Compound; System; Functional; Remark; Result
clean silver (111) surface; ordered monolayer of the carboxylic acid C11H5F17O2 (R-COOH → RCOO* + ½ H2, R = 1H,1H,2H,2H-perfluorodecyl), coverage 3.47 molecules nm⁻², 1 per surface cell; rev-vdW-DF2; "this kind of calculation missed its lab check; such changes were mostly too negative"; change in work function on coating 1.50 eV
Ru(dmbd)(CO)3 adsorbed on Ru(10-15) precovered with 5.9 O per nm²; 1.69 nm² cell, dmbd: 2,3-dimethylbutadiene; RPBE//rev-vdW-DF2; "the same calculation in rev-vdW-DF2 missed its lab check on clean surfaces; it may split as it lands; the search may have missed a lower arrangement of the layer; it binds differently on the clean surface"; change in adsorption energy from the clean surface (positive if weaker) 1.65 eV
a 6-atom Zn cluster on α-cristobalite SiO2(101) with 2.4 OSiMe3 and 2.4 OH per nm²; unreacted with the surface; GGA-PBEsol; "the same calculation in r2SCAN+rVV10 missed its lab check; may include a change of the surface itself; an atom lies within the surface; the flat form isn't level"; energy of the heaped or upright form less the flat-lying form -0.38 eV
a single Pd adatom at a close-packed step of Au(100); -; transition-state theory on r2SCAN+rVV10; this method missed its lab check on barriers; "rate per path of descending the step by a hop (25 °C) 4.6e-08 s⁻¹; rate per path of descending the step by a hop (100 °C) 0.00045 s⁻¹; rate per path of descending the step by a hop (250 °C) 16 s⁻¹; rate per path of descending the step by a hop (400 °C) 5200 s⁻¹"
Ag adatom on Re(0001); -; GGA-PBEsol; the same calculation in r2SCAN+rVV10 missed its lab check on metal adatoms; adsorption energy from the free atom (negative if bound) -2.982 eV
thermal ALD of Ni on Ni(111) from Ni[CH3C(NCH3)2]2, then H2O2; doses: 10 Pa for 2 s then 100 Pa for 10 s, with 5 s purges, Me-amd: N,N'-dimethylacetamidinate; a mean-field microkinetic model on rev-vdW-DF2 (worse than guessing on published processes); "this model missed its lab check; may miss an oxide, with no Hubbard U; the model has no sink for the precursor's carbon, so any that stays limits growth; self-limited growth"; "net Ni growth per cycle (300 °C) 2.4 atoms/nm²; net Ni growth per cycle (400 °C) 4.2 atoms/nm²"
(0001) face of 4H-SiC with each surface silicon capped by a single OH group; band of the Si-O stretch of OH bonded to Si (3 modes per cell) at the reacting site before the step O-H* + SiMe3(NMe2) → O-SiMe3* + HNMe2, slab model with a cell area of 1.0 nm²; rev-vdW-DF2; "not checked against measurements; an idealized termination"; infrared intensity (per cell, field normal to the surface) 89 km/mol
Si; Li_{i}–Pt_{Si} pair, charge -1, spin 1, about Cs symmetry, nucleus: Pt with 4 Si at 2.32 to 2.35 Å and 1 Li at 2.45 Å, part of the defect and with the most spin; DD-PBE0 on HSE06 geometries; "transition-metal guests' couplings missed their lab check; the ground state is unsure; sensitive to the k-mesh; much of the isotropic part may be the PAW potential's error; rough, as it's sensitive to the k-mesh; the orbital term is left out, and may be large"; isotropic ¹⁹⁵Pt hyperfine coupling a 2.66 MHz
the gas-phase dissociative ionization e⁻ + Mg(OH)(OtBu) → Mg(OH) + OtBu⁺ (rearranged) + 2 e⁻; -; CCSD(T)//ωB97X-D3(BJ); not checked against measurements; thermochemical threshold energy at 0 K 10.21 eV
H-rich nitride or polysilazane cluster SiH2(NH2)-H: Si-H bond cleavage by aqueous OH⁻; with 3 extra explicit water molecules and 1 M etchant, via an associative route; LC-ωPBE-D3(BJ)/SMD//B3LYP-D4; this method missed its lab check; "Gibbs energy of the third intermediate relative to the separated reactants (adduct, 25 °C) 15.6 kJ/mol; Gibbs energy of the fourth transition state relative to the separated reactants (Si-H breaks, 25 °C) 44.8 kJ/mol; Gibbs energy of the fourth intermediate relative to the separated reactants (with the bond broken and a new group on the center, 25 °C) 15.8 kJ/mol; Gibbs energy of the fifth transition state relative to the separated reactants (Si-N breaks and 2 H transfers, 25 °C) 22.8 kJ/mol; Gibbs energy of the product complex relative to the separated reactants (25 °C) -71.4 kJ/mol"
Mg in fcc Al (at the Σ3 (111)[1-10] coherent twin STGB); Al-site substitution, solute areal density 2.89 nm⁻²; r2SCAN + Landauer transport; "this method missed its lab check on pure metals' clean boundaries; the solute hardly binds there; the solute's site lies off the boundary plane; may not be converged"; "specific resistance added to the clean boundary's 0.018 fΩ m²; specific resistance 0.154 fΩ m²; mean electron reflection probability 17.7 %; Landauer conductance per area 1.150 ×10¹⁵ S/m²"
glassy Zr2Al2O7; reaction Zr-O + H2 → Zr-H + H-O of one molecule with one Zr-O bond, lowest identified by screening such bonds; rev-vdW-DF2 on r2SCAN+rVV10 geometries; "barely checked against measurements; a learned potential made the glass; probably about 0.2 eV too low, to judge by coupled cluster on molecules; the search is unsure in glasses with a metal"; transition-state energy (relative to the free gas and the empty glass) 1.11 eV